{"compound": "amorphous Hf79Al21 oxynitride with 7% N", "method": "r2SCAN+rVV10", "remark": "a learned potential made the glass; this method failed its lab check; its conductivities tend to be low", "Allen–Feldman (AF) thermal conductivity at room temperature [W m⁻¹ K⁻¹]": 0.838, "thermal diffusivity α at room temperature [mm²/s]": 0.331}
{"compound": "glassy Hf0.91Zr0.09O1.8N0.14", "method": "r2SCAN+rVV10", "remark": "a learned potential made the glass; this method failed its lab check; its conductivities tend to be low", "Allen–Feldman (AF) thermal conductivity at room temperature [W m⁻¹ K⁻¹]": 0.866, "thermal diffusivity α at room temperature [mm²/s]": 0.340}
{"compound": "non-crystalline Hf33.4Al1.8O55.8N9.1", "method": "r2SCAN+rVV10", "remark": "a learned potential made the glass; this method failed its lab check; its conductivities tend to be low", "Allen–Feldman (AF) thermal conductivity at room temperature [W m⁻¹ K⁻¹]": 0.859, "thermal diffusivity α at room temperature [mm²/s]": 0.337}
{"compound": "glassy Te43Ge30Se17P10", "method": "r2SCAN+rVV10", "remark": "a learned potential made the glass; this method failed its lab check; its conductivities tend to be low", "Allen–Feldman (AF) thermal conductivity at room temperature [W m⁻¹ K⁻¹]": 0.137, "thermal diffusivity α at room temperature [mm²/s]": 0.108}
{"compound": "glassy In2O3–SnO2–GeO2 (24.2 mol% In2O3, 48.4 mol% SnO2, 27.3 mol% GeO2)", "method": "r2SCAN+rVV10", "remark": "a learned potential made the glass; this method failed its lab check; its conductivities tend to be low", "Allen–Feldman (AF) thermal conductivity at room temperature [W m⁻¹ K⁻¹]": 0.742, "thermal diffusivity α at room temperature [mm²/s]": 0.306}
{"compound": "amorphous Ge32Te68", "method": "r2SCAN+rVV10", "remark": "a learned potential made the glass; this method failed its lab check; its conductivities tend to be low", "Allen–Feldman (AF) thermal conductivity at room temperature [W m⁻¹ K⁻¹]": 0.138, "thermal diffusivity α at room temperature [mm²/s]": 0.115}
{"compound": "glassy Ta2O5–Bi2O3–TiO2–HfO2 (47.2 mol% Ta2O5, 15.4 mol% Bi2O3, 26 mol% TiO2, 11.4 mol% HfO2)", "method": "r2SCAN+rVV10", "remark": "a learned potential made the glass; this method failed its lab check; its conductivities tend to be low", "Allen–Feldman (AF) thermal conductivity at room temperature [W m⁻¹ K⁻¹]": 0.684, "thermal diffusivity α at room temperature [mm²/s]": 0.299}
{"compound": "glassy Te38Ge31Sb23As8", "method": "r2SCAN+rVV10", "remark": "a learned potential made the glass; this method failed its lab check; its conductivities tend to be low", "Allen–Feldman (AF) thermal conductivity at room temperature [W m⁻¹ K⁻¹]": 0.159, "thermal diffusivity α at room temperature [mm²/s]": 0.123}
{"compound": "glassy Al0.6Hf0.28Si0.12O0.78N0.61", "method": "r2SCAN+rVV10", "remark": "a learned potential made the glass; this method failed its lab check; its conductivities tend to be low", "Allen–Feldman (AF) thermal conductivity at room temperature [W m⁻¹ K⁻¹]": 0.936, "thermal diffusivity α at room temperature [mm²/s]": 0.394}
{"compound": "glassy ZnO–GeO2–Ga2O3–WO3 (51.1 mol% ZnO, 31.9 mol% GeO2, 6.4 mol% Ga2O3, 10.6 mol% WO3)", "method": "r2SCAN+rVV10", "remark": "a learned potential made the glass; this method failed its lab check; its conductivities tend to be low", "Allen–Feldman (AF) thermal conductivity at room temperature [W m⁻¹ K⁻¹]": 0.658, "thermal diffusivity α at room temperature [mm²/s]": 0.274}
{"compound": "glassy B38H24N38 (3.210 g/cc)", "method": "r2SCAN+rVV10", "remark": "a learned potential made the glass; the glass is under strong stress; this method failed its lab check; its conductivities tend to be low", "Allen–Feldman (AF) thermal conductivity at room temperature [W m⁻¹ K⁻¹]": 2.26, "thermal diffusivity α at room temperature [mm²/s]": 0.942}
{"compound": "glassy SiO2–Li2O–Na2O (77.3 mol% SiO2, 15.3 mol% Li2O, 7.4 mol% Na2O)", "method": "r2SCAN+rVV10", "remark": "a learned potential made the glass; this method failed its lab check; its conductivities tend to be low", "Allen–Feldman (AF) thermal conductivity at room temperature [W m⁻¹ K⁻¹]": 0.925, "thermal diffusivity α at room temperature [mm²/s]": 0.470}
{"compound": "glassy (TeO2)0.8(Li2O)0.1(Nb2O5)0.1", "method": "r2SCAN+rVV10", "remark": "a learned potential made the glass; this method failed its lab check; its conductivities tend to be low", "Allen–Feldman (AF) thermal conductivity at room temperature [W m⁻¹ K⁻¹]": 0.535, "thermal diffusivity α at room temperature [mm²/s]": 0.255}
{"compound": "glassy Te53Ge26P14Si7", "method": "r2SCAN+rVV10", "remark": "a learned potential made the glass; this method failed its lab check; its conductivities tend to be low", "Allen–Feldman (AF) thermal conductivity at room temperature [W m⁻¹ K⁻¹]": 0.134, "thermal diffusivity α at room temperature [mm²/s]": 0.107}
{"compound": "glassy N46Si54 (2.952 g/cc)", "method": "r2SCAN+rVV10", "remark": "a learned potential made the glass; this method failed its lab check; its conductivities tend to be low", "Allen–Feldman (AF) thermal conductivity at room temperature [W m⁻¹ K⁻¹]": 1.19, "thermal diffusivity α at room temperature [mm²/s]": 0.582}
{"compound": "amorphous InGaZnO4", "method": "r2SCAN+rVV10", "remark": "a learned potential made the glass; this method failed its lab check; its conductivities tend to be low", "Allen–Feldman (AF) thermal conductivity at room temperature [W m⁻¹ K⁻¹]": 0.783, "thermal diffusivity α at room temperature [mm²/s]": 0.302}
{"compound": "glassy HfO2–Sc2O3–Al2O3–La2O3 (64.9 mol% HfO2, 15.5 mol% Sc2O3, 12.8 mol% Al2O3, 6.8 mol% La2O3)", "method": "r2SCAN+rVV10", "remark": "a learned potential made the glass; this method failed its lab check; its conductivities tend to be low", "Allen–Feldman (AF) thermal conductivity at room temperature [W m⁻¹ K⁻¹]": 0.845, "thermal diffusivity α at room temperature [mm²/s]": 0.344}
{"compound": "glassy Ta2O5–HfO2–La2O3–Nb2O5 (38.1 mol% Ta2O5, 41.3 mol% HfO2, 11.9 mol% La2O3, 8.7 mol% Nb2O5)", "method": "r2SCAN+rVV10", "remark": "a learned potential made the glass; this method failed its lab check; its conductivities tend to be low", "Allen–Feldman (AF) thermal conductivity at room temperature [W m⁻¹ K⁻¹]": 0.706, "thermal diffusivity α at room temperature [mm²/s]": 0.307}
{"compound": "glassy La2O3–Al2O3–BaO (55.5 mol% La2O3, 26.4 mol% Al2O3, 18.2 mol% BaO)", "method": "r2SCAN+rVV10", "remark": "a learned potential made the glass; this method failed its lab check; its conductivities tend to be low", "Allen–Feldman (AF) thermal conductivity at room temperature [W m⁻¹ K⁻¹]": 0.692, "thermal diffusivity α at room temperature [mm²/s]": 0.338}
{"compound": "amorphous Si75C17O8 at 2.451 g/cm³", "method": "r2SCAN+rVV10", "remark": "a learned potential made the glass; this method failed its lab check; its conductivities tend to be low", "Allen–Feldman (AF) thermal conductivity at room temperature [W m⁻¹ K⁻¹]": 0.741, "thermal diffusivity α at room temperature [mm²/s]": 0.408}
{"compound": "glassy Zr0.5Hf0.3La0.2O1.5N0.27", "method": "r2SCAN+rVV10", "remark": "a learned potential made the glass; this method failed its lab check; its conductivities tend to be low", "Allen–Feldman (AF) thermal conductivity at room temperature [W m⁻¹ K⁻¹]": 0.829, "thermal diffusivity α at room temperature [mm²/s]": 0.348}
{"compound": "glassy ZrO2–BaO (56 mol% ZrO2, 44 mol% BaO)", "method": "r2SCAN+rVV10", "remark": "a learned potential made the glass; this method failed its lab check; its conductivities tend to be low", "Allen–Feldman (AF) thermal conductivity at room temperature [W m⁻¹ K⁻¹]": 0.609, "thermal diffusivity α at room temperature [mm²/s]": 0.304}
{"compound": "glassy Si0.86Ca0.14O1.24N0.41", "method": "r2SCAN+rVV10", "remark": "a learned potential made the glass; this method failed its lab check; its conductivities tend to be low", "Allen–Feldman (AF) thermal conductivity at room temperature [W m⁻¹ K⁻¹]": 0.910, "thermal diffusivity α at room temperature [mm²/s]": 0.498}
{"compound": "glassy Se63Ge25Ga12", "method": "r2SCAN+rVV10", "remark": "a learned potential made the glass; this method failed its lab check; its conductivities tend to be low", "Allen–Feldman (AF) thermal conductivity at room temperature [W m⁻¹ K⁻¹]": 0.184, "thermal diffusivity α at room temperature [mm²/s]": 0.134}